Calculations on ordered Hg0.5Cd0.5Te (space group F-43m) with r2SCAN+rVV10 yield a rigidity modulus of 13 GPa and a Young's modulus of 36 GPa. With r2SCAN+rVV10, we obtain for RbKAuSb (space group Pmmn) a rigidity modulus of 8 GPa and a Young's modulus of 22 GPa. Calculations on ScTi4B6C2 (space group R-3m) with r²SCAN yield a rigidity modulus of 232 GPa and a Young's modulus of 526 GPa. Calculations on Ir5Sn6Bi (space group I4mm) with r²SCAN yield a rigidity modulus of 67 GPa and a Young's modulus of 175 GPa. Calculations on Sc2MgB6 (space group Pbam) with r²SCAN yield a rigidity modulus of 165 GPa and a Young's modulus of 378 GPa. Calculations on CuPt-ordered In0.5Ga0.5Sb with r2SCAN+rVV10 yield a rigidity modulus of 27 GPa and a Young's modulus of 68 GPa. With r²SCAN, we obtain for ordered Ge0.9375Si0.0625 (space group F-43m) a rigidity modulus of 56 GPa and a Young's modulus of 134 GPa. Calculations on CrMoO3 (space group R3c) with r2SCAN+U yield a rigidity modulus of 87 GPa and a Young's modulus of 231 GPa. Calculations on La2BiO2 (space group I4/mmm) with r²SCAN yield a rigidity modulus of 32 GPa and a Young's modulus of 82 GPa. With r2SCAN+rVV10, we obtain for Sb2Te2S (space group R-3m) a rigidity modulus of 20 GPa and a Young's modulus of 49 GPa. With r2SCAN+rVV10, we obtain for InSiAs (space group Imm2) a rigidity modulus of 38 GPa and a Young's modulus of 95 GPa. Calculations on TaVN (space group P4/nmm) with r²SCAN yield a rigidity modulus of 162 GPa and a Young's modulus of 411 GPa.